Simulation summary

We ran DD-PBE0 on HSE06 geometries on a pair made of substitutional strontium on the hafnium site and the oxygen vacancy in ferroelectric orthorhombic hafnium dioxide (charge +1, spin 1/2, on the O site with 3 Hf at a mean 2.10 Å, about C1 symmetry, nucleus: Hf with 8 O at 2.05 to 2.81 Å, 2.81 Å from the atom with the most spin) (remark: this charge is never the stable one; the electron may be partly the host's own) and found that its Voronoi spin population of the atom is -0.007 electrons.